r2SCAN+rVV10 with HSE06 band edges run on CdZnTe2(001) (P-4m2) [zincblende (100)]/Li3TaO4(001) (C2/c) heterointerface finished: Ev(film) - Ev(substrate) = 3.38 eV, Ec(film) - Ec(substrate) = -1.24 eV
HSE06 + SOC run on In0.6875Ga0.3125P–InAs0.5P0.5 heterointerface grown on InP(001) finished: Ec(second layer) - Ec(first layer) = -0.314 eV, Ev(first layer) - Ev(second layer) = -0.181 eV, calculated band gap of the first layer = 1.329 eV, calculated band gap of the second layer = 0.834 eV